Computed values

r2SCAN+D3(BJ)-ATM run on BaSr₂Al₂MoO₉ (P3̄m1) finished: maximum phonon frequency at Γ (simulation cell) = 796.4 cm⁻¹, energy of mixing ΔE_mix (reference states: Sr₃Al₂MoO₉ and Ba₃Al₂MoO₉, both in space group P3̄m1) = 10.11 meV per atom
MACE-MPA-0 (machine-learned potential) run on EuSb₂O₄I (P4/mmm) (remark: without LO-TO splitting) finished: ω_max(Γ) = 470 cm⁻¹
evGW@r2SCAN run on CdSe (Cmc2₁) finished: calculated bandgap = 1.58 eV [expt.: CdSe (hexagonal, P63mc): band gap 1.74 eV]
PET-OMat-S (machine-learned potential) run on LuFeNO (P4/mmm) finished: K0 = 157 GPa